Simulation summary

crystal & symmetry & functional & heat of formation [eV per atom] \\
\hline
trigonal BiSb$_{5}$Te$_{9}$ & #156 & r2SCAN+D3(BJ) & -0.15 \\
trigonal AuGaSSe & #156 & r2SCAN+D3(BJ) & -0.14 \\